DFT results

When rhombohedral BaGe7P12 in R-3, no. 148 is calculated with r²SCAN, the electron effective mass in the ab plane is 1.0 m₀ and the effective electron mass in the c direction is 0.60 m₀.

We ran r²SCAN on Pd9AuBi2 in P4/mmm and found that its mean Bader basin volume V_Bader of Pd is 16.1 Å3, its mean Bader basin volume V_Bader of Au is 17.9 Å3 and its mean Bader basin volume V_Bader of Bi is 18.3 Å3.

We ran r²SCAN+rVV10 on monoclinic Cs3TbTm2Te6 in C2/m, no. 12 and found that its hole effective mass along b is 0.37 m₀, its m*h,a is 0.37 m₀ and its effective mass of holes along c* is 2.8 m₀.

When tetragonal ScZrAg4 in P4/mmm, no. 123 is calculated with r²SCAN (remark: metallic, and in good metals electrons carry most of the heat), the B/G is 2.96, the P-wave velocity VP is 4.35 km s⁻¹, the sound velocity vT (shear mode) is 2.10 km s⁻¹, the Debye sound velocity vD is 2.36 km s⁻¹, the θD is 265 K and the minimum lattice thermal conductivity is 0.68 W/m·K.

When Sc2Ag3Ga2 in Cmmm is calculated with r²SCAN, the plasma frequency is 3.74 eV, the RMS Fermi velocity is 4.33 ×10⁵ m/s, the resistivity–mean free path product (ρλ) is 16.8 ×10⁻¹⁶ Ω m², the ħω_p,min is 3.29 eV, the largest principal plasma frequency is 4.05 eV and the resistivity × MFP along the best axis is 14.6 ×10⁻¹⁶ Ω m².

When La5Sb2NSe in P4/mmm is calculated with r²SCAN+rVV10, the real relative permittivity (n² − k²) at 633 nm is 4.2 and the imaginary relative permittivity (2nk) at 633 nm is 5.7.

When Mg5IrPd4 in P4/mmm is calculated with r²SCAN, the R at λ = 450 nm is 55 %, the R at λ = 550 nm is 60 %, the R at λ = 633 nm is 67 % and the R at λ = 650 nm is 69 %.

We ran r²SCAN on monoclinic Sc4CP in C2/c, no. 15 and found that its maximum ρλ over the transport axes is 60.8 ×10⁻¹⁶ Ω m² and its degree of transport spin polarisation is 32 %.

When MgV5O10 in P1 is calculated with r²SCAN+U, the valence band edge splitting ΔEv between spin channels is 2.46 eV and the spin splitting between the conduction band edges is 0.80 eV.

We ran r²SCAN on tetragonal Y2NbIr4Ge3 in P-4m2, no. 115 and found that its electric field gradient (EFG) Vzz at yttrium nuclei is 2.29 ×10²¹ V/m², its yttrium electric field gradient (EFG) asymmetry parameter is 0.70, its electric field gradient (EFG) Vzz at niobium nuclei is 1.85 ×10²¹ V/m², its niobium electric field gradient (EFG) asymmetry parameter is 0.00, its Nb quadrupolar coupling constant CQ (absolute value) is 14.3 MHz and its highest nuclear quadrupole resonance frequency of niobium is 2.39 MHz.

We ran r²SCAN on hexagonal LaZnAl11O19 in P63mc, no. 186 and found that its ⟨q_Bader⟩(La) is 2.20 e, its ⟨q_Bader⟩(Zn) is 1.33 e, its ⟨q_Bader⟩(Al) is 2.58 e and its ⟨q_Bader⟩(O) is -1.68 e.

When rhombohedral K3CeY3Se8 in R-3m, no. 166 is calculated with r²SCAN+rVV10, the electron density-of-states effective mass is 30 m₀, the effective density of states in the conduction band at room temperature is 4.1e+21 per cm³, the CB1–CB2 separation is 0.17 eV, the effective mass of holes is 1.1 m₀, the hole density-of-states effective mass is 2.4 m₀ and the hole effective density of states (Nv) at room temperature is 9.4e+19 per cm³.

We ran r²SCAN on tetragonal Ta4CoAs in P4/mcc, no. 124 and found that its ⟨q_Bader⟩(Ta) is 0.67 e, its ⟨q_Bader⟩(Co) is -1.41 e and its ⟨q_Bader⟩(As) is -1.26 e.

We ran r²SCAN+U on cubic Tm2V2O7 in Fd-3m, no. 227 (remark: 4f levels left out; 4f moments left out) and found that its hydrostatic pressure coefficient of the energy gap is -1.5 meV/GPa, its theoretical volume deformation potential of the band gap aV is 0.34 eV, its theoretical dE_g^dir/d ln V is -0.49 eV, its d ln M/d ln V is 0.47 and its bulk modulus −V(∂P/∂V) is 221 GPa.

We ran r²SCAN on monoclinic Na3AlO3 in P21/c, no. 14 and found that its electron effective mass m* is 0.43 m₀.

When monoclinic La2NiIr in P21/m, no. 11 is calculated with r²SCAN, the ε2 at 3 eV excluding the intraband (Drude) term is 14 and the ε2 at 5 eV excluding the intraband (Drude) term is 7.8.

When tetragonal Rh2AuIn in P4/mmm, no. 123 is calculated with r²SCAN, the DOS(EF) is 0.66 per eV per atom.

When tetragonal KIF in I4/mmm, no. 139 is calculated with r²SCAN shifted to the HSE06 gap + SOC, the theoretical excess of the optical onset over the energy gap is 0.54 eV, the energy at which direct absorption first reaches 10 per micrometre is 4.35 eV, the direct-transition absorption coefficient α(589 nm) is 0.17 per μm and the ideal solar conversion efficiency of a 0.5 micron thick PV cell without phonon-assisted absorption is 10.5 %.

We ran r²SCAN on hexagonal La5YIn3 in P63/mcm, no. 193 and found that its 5d orbital population per La atom (occupied states) is 2.2, its La 5d-band center vs. EF (occupied states) is -1.29 eV, its 4f orbital population per La atom (occupied states) is 0.1, its La 4f-band center vs. EF (occupied states) is -0.83 eV, its 4d orbital population per Y atom (occupied states) is 1.7 and its Y 4d-band center vs. EF (occupied states) is -1.48 eV.

When orthorhombic Sc7Au2Se2 in Imm2, no. 44 is calculated with r²SCAN, the DOS(EF) is 0.69 per eV per atom.

When orthorhombic TlAg6O8(NO3) in Fmm2, no. 42 is calculated with r²SCAN, the ⟨q_Bader⟩(Tl) is 1.60 e, the ⟨q_Bader⟩(Ag) is 1.08 e, the ⟨q_Bader⟩(N) is 0.87 e and the ⟨q_Bader⟩(O) is -0.81 e.

We ran r²SCAN on tetragonal Ca2MgPt4Zn3 in P-4m2, no. 115 and found that its avg. Im ε_inter for λ from 800 to 2500 nm is 39.

When full-Heusler LiIrGa2 is calculated with r²SCAN, the ⟨q_Bader⟩(Li) is 0.85 e, the ⟨q_Bader⟩(Ir) is -1.64 e and the ⟨q_Bader⟩(Ga) is 0.39 e.

We ran r²SCAN on Y8NiAu2 in C2/m and found that its electronic density of states N(EF) with SO coupling is 0.75 per eV per atom.

We ran r²SCAN+rVV10 on monoclinic KLuGeS3 in P21/m, no. 11 and found that its average volume per atom is 25.4 Å³ per atom.

When hexagonal Zr3CrAl3Ge2 in P-62m, no. 189 is calculated with r²SCAN, the shear modulus of elasticity is 70.3 GPa, the elastic modulus (E) is 177 GPa, the lateral contraction ratio ν is 0.26, the crystal density is 5.83 g/cm^3, the bulk modulus −V(∂P/∂V) is 123 GPa and the Ranganathan–Ostoja-Starzewski anisotropy index is 0.21.

We ran r²SCAN on hexagonal ScMg3Ag2 in P63/mmc, no. 194 and found that its perceptual lightness L* is 77, its CIELAB red-green coordinate a* is 0.00, its CIELAB yellow-blue coordinate b* is -10 and its CIELAB chroma C* is 10.

When Th(CO3)2 in C2/c is calculated with r²SCAN shifted to the HSE06 gap, the energy at which direct absorption first reaches 1 per micrometre is 6.66 eV, the theoretical excess of the optical onset over the energy gap is 0.16 eV, the energy at which direct absorption first reaches 10 per micrometre is 6.90 eV, the direct-transition absorption coefficient α(589 nm) is 0.00 per μm and the ideal solar conversion efficiency of a 0.5 micron thick PV cell without phonon-assisted absorption is 0.0 %.

When orthorhombic HfNiBi in Pmma, no. 51 is calculated with r²SCAN+rVV10, the electronic density of states N(EF) with SO coupling is 0.48 per eV per atom.

We ran r²SCAN on orthorhombic HfRhGa2 in Cmcm, no. 63 and found that its mean Bader basin volume V_Bader of Hf is 14.5 Å3, its mean Bader basin volume V_Bader of Rh is 19.7 Å3 and its mean Bader basin volume V_Bader of Ga is 15.2 Å3.

We ran r²SCAN on SrIn5 in P6/mmm and found that its average volume per atom is 27.8 Å³ per atom.

When rhombohedral NaScS2 in R-3m, no. 166 is calculated with r²SCAN + SOC, the energy separation of the spin-split valence bands is 0.00 meV, the valence-band spin-splitting constant is 0.00 eV Å, the spin splitting of the conduction band is 0.00 meV and the conduction-band spin-splitting coefficient α is 0.00 eV Å.